Computed values

[HISS] V_O with NH added, near the amorphous Al2O3/amorphous InGaZnO4 interface, in the amorphous InGaZnO4, 0.2 Å away from interface 1 (remark: one site in one model; a lower structure may be missing; the passivant doesn't stay bonded at the defect; includes a wider rearrangement of the stack; an unsure charge correction; not checked against measurements): reaction energy of passivation referenced to N2 and H2 molecules (exothermic < 0), Fermi level at amorphous InGaZnO4 mid-gap = -0.44 eV, reaction energy of defect + NH3 → passivated defect + H2 (negative if exothermic), Fermi level at mid-gap of amorphous InGaZnO4 = 0.78 eV
[HISS] monoclinic HfO2 [P21/c], Sc on Hf's site next to interstitial Cu, net spin 1 μB at charge -1 and 0 μB at charge -2 (remark: one charge is never the lowest (negative U)): mass-weighted displacement ΔQ between charge states -1 and -2 = 2.56 amu^½ Å, maximum displacement of any atom between the q = -1 and q = -2 geometries = 0.14 Å
[r²SCAN+rVV10] single Mg atom adsorbed at an A-type, square-microfaceted step of Rh(111) (remark: this method missed its lab check on metal adatoms; the slab's magnetism may be an artefact): step-foot adsorption energy, E_ads = E(slab+atom) − E(slab) − E(atom) = -3.733 eV
[DD-r²SCAN] diamond cubic Si [Fd-3m], As on Si's site next to Pt on Si's site, net spin 0 μB at charge +1 and 1 μB at charge 0: mass-weighted displacement ΔQ between charge states +1 and 0 = 1.58 amu^½ Å, maximum displacement of any atom between the q = +1 and q = 0 geometries = 0.10 Å